Computed values

amorphous Ga2O3, O atom (bonded to 3 Ga; 3.51 Å from the defect) at an O vacancy with one H 2.4 Å away (charge -1; as H on metal; the missing O was bonded to 4 Ga; the metals nearest to the vacant site are Ga at 1.2 Å, Ga at 1.5 Å, Ga at 3.2 Å, Ga at 3.4 Å and Ga at 3.4 Å) / r²SCAN (remark: not checked against measurements; a learned potential made the glass; metals trap two of the electrons; without the cell's charged background, about 0.2 eV higher per unit of positive charge; with the core hole its sign may differ) / initial-state O 1s binding-energy shift (relative to its element's mean in the defect-free film): 0.06 eV / initial-state O 1s binding-energy shift (relative to the same atom without the defect): -0.20 eV
amorphous gallium zinc oxide with an atomic Ga:Zn ratio of 1:2, O atom (bonded to 2 Ga and 1 Zn; 2.75 Å from the defect) at an O vacancy holding one H (charge +1; as H on metal; the missing O was bonded to 2 Ga and 1 Zn; nearest metals Zn at 1.9 Å, Ga at 2.0 Å, Ga at 2.4 Å, Zn at 3.2 Å and Ga at 3.3 Å) / r²SCAN (remark: not checked against measurements; a learned potential made the glass; without the cell's charged background, about 0.2 eV higher per unit of positive charge; with the core hole its sign may differ) / initial-state O 1s binding-energy shift (relative to its element's mean in the defect-free film): 0.30 eV / initial-state O 1s binding-energy shift (relative to the same atom without the defect): 0.37 eV
amorphous indium gallium oxide with an atomic In:Ga ratio of 3:1, O atom (bonded to 4 In; 3.55 Å from the defect) at an O vacancy (charge +2; the missing O was bonded to 4 In; nearest metals In at 2.1 Å, In at 2.2 Å, In at 2.4 Å, In at 2.6 Å and In at 3.5 Å) / r²SCAN (remark: not checked against measurements; a learned potential made the glass; the structure isn't a minimum in HSE06; without the cell's charged background, about 0.2 eV higher per unit of positive charge; with the core hole its sign may differ) / initial-state O 1s binding-energy shift (relative to its element's mean in the defect-free film): -0.18 eV / initial-state O 1s binding-energy shift (relative to the same atom without the defect): -0.09 eV
amorphous indium zinc oxide with an atomic In:Zn ratio of 1:2, O atom (bonded to 1 In and 2 Zn; 3.78 Å from the defect) at two interstitial H from a split H2 (charge 0; as one H on metal and a hydroxyl; the metals nearest to either H are Zn at 1.6 Å, Zn at 2.4 Å, Zn at 2.4 Å, Zn at 2.5 Å and In at 2.6 Å) / r²SCAN (remark: not checked against measurements; a learned potential made the glass; with the core hole its sign may differ) / initial-state O 1s binding-energy shift (relative to its element's mean in the defect-free film): -0.29 eV / initial-state O 1s binding-energy shift (relative to the same atom without the defect): 0.02 eV
amorphous In-Ga-Zn-O (In:Ga:Zn = 3:1:1), O atom (bonded to 2 In and 1 Zn; to 2 In, 1 Ga and 1 Zn without the defect; 2.67 Å from the defect) at an O vacancy holding two H (charge +2; as one H on metal and a hydroxyl; the missing O was bonded to 2 In and 1 Ga; nearest metals Ga at 1.7 Å, In at 2.3 Å, In at 2.9 Å, In at 3.3 Å and Zn at 3.4 Å) / r²SCAN (remark: not checked against measurements; a learned potential made the glass; includes a lasting rearrangement of the glass; without the cell's charged background, about 0.2 eV higher per unit of positive charge; with the core hole its sign may differ) / initial-state O 1s binding-energy shift (relative to its element's mean in the defect-free film): 0.26 eV / initial-state O 1s binding-energy shift (relative to the same atom without the defect): -0.24 eV
amorphous In-Ga-Zn-O (In:Ga:Zn = 3:2:1), O atom (bonded to 2 In, 1 Ga and 1 Zn; 3.41 Å from the defect) at interstitial H (charge +1; as a hydroxyl; nearest metals Ga at 2.4 Å, In at 2.6 Å, Ga at 2.7 Å, Ga at 3.1 Å and Ga at 3.2 Å) / r²SCAN (remark: not checked against measurements; a learned potential made the glass; includes a lasting rearrangement of the glass; without the cell's charged background, about 0.2 eV higher per unit of positive charge; with the core hole its sign may differ) / initial-state O 1s binding-energy shift (relative to its element's mean in the defect-free film): -0.04 eV / initial-state O 1s binding-energy shift (relative to the same atom without the defect): -0.03 eV
amorphous indium gallium oxide with an atomic In:Ga ratio of 1:2, O atom (neighbours Ga at 1.80 Å (which has 4 O), In at 2.02 Å (6 O), In at 2.22 Å (7 O)), pristine, quenched model 7 / r²SCAN (remark: not checked against measurements; a learned potential made the glass) / initial-state O 1s binding-energy shift (relative to its element's mean in the defect-free film): -0.59 eV
amorphous In-Ga-Zn-O (In:Ga:Zn = 1:2:1), O atom (bonded to 2 In, 1 Ga and 1 Zn; 3.12 Å from the defect) at an O vacancy (charge 0; the missing O was bonded to 2 Ga and 1 Zn; nearest metals Zn at 1.6 Å, Ga at 1.7 Å, Ga at 2.3 Å, Ga at 2.8 Å and Zn at 3.7 Å) / r²SCAN (remark: not checked against measurements; a learned potential made the glass; with the core hole its sign may differ) / initial-state O 1s binding-energy shift (relative to its element's mean in the defect-free film): -0.17 eV / initial-state O 1s binding-energy shift (relative to the same atom without the defect): -0.03 eV
amorphous Ga-Zn oxide (Ga:Zn = 2:1), O atom (bonded to 1 Ga and 2 Zn; 2.53 Å from the defect) at an O vacancy (charge 0; the missing O was bonded to 2 Ga and 1 Zn; nearest metals Ga at 1.4 Å, Ga at 1.7 Å, Zn at 2.3 Å, Ga at 3.1 Å and Ga at 3.1 Å) / r²SCAN (remark: not checked against measurements; a learned potential made the glass; with the core hole its sign may differ) / initial-state O 1s binding-energy shift (relative to its element's mean in the defect-free film): -1.03 eV / initial-state O 1s binding-energy shift (relative to the same atom without the defect): 0.35 eV
amorphous In-Ga-Zn-O (In:Ga:Zn = 1:4:1), O atom (bonded to 1 In and 2 Ga; 3.50 Å from the defect) at an O vacancy (charge +2; the missing O was bonded to 1 Ga and 2 Zn; nearest metals Ga at 2.2 Å, Zn at 2.4 Å, Zn at 2.6 Å, Ga at 3.2 Å and Ga at 3.5 Å) / r²SCAN (remark: not checked against measurements; a learned potential made the glass; includes a lasting rearrangement of the glass; without the cell's charged background, about 0.2 eV higher per unit of positive charge; with the core hole its sign may differ) / initial-state O 1s binding-energy shift (relative to its element's mean in the defect-free film): 0.25 eV / initial-state O 1s binding-energy shift (relative to the same atom without the defect): 0.05 eV